DFT results

the gas-phase dissociative electron attachment e⁻ + FeOCl2 → FeCl2⁻ + O by ωB97M-V//ωB97X-D3(BJ) (remark: not checked against measurements; unsure, as CCSD(T) disagrees) -> thermodynamic threshold energy at 0 K -0.32 eV
(-111) face of bare monoclinic HfO2, ordered monolayer of the phosphonic acid C4H11O3P (R-PO(OH)2 → RPO3H* + H*, R = butyl, H* on a surface anion), packing density 2.29 molecules/nm², 1 per supercell by rev-vdW-DF2 (remark: this kind of calculation missed its lab check; such changes were mostly too negative; protons moved, so the layer isn't quite the equation's product) -> work function shift ΔΦ on coating (vacuum-level step, excluding band bending) -1.37 eV
V_O near the a-SiO2/a-InGaZnO4 interface, model 2, 0.4 Å into the amorphous SiO2 from interface 1, total charge +1, reaction: H in the O vacancy → the vacancy + H on a nearby anion by DFT-r2SCAN (remark: one path at one site in one model; may include a change elsewhere in the stack; not checked against measurements) -> E_TS − E_IS 3.19 eV
MeSH adsorbed on Ir(111), with a quarter layer of O in fcc hollows (2×2), non-dissociative adsorption, θ = 0.98 nm⁻² by r2SCAN+rVV10 -> Q_Bader(adsorbate), net 0.29 e, change in work function on adsorption (ΔΦ) -1.00 eV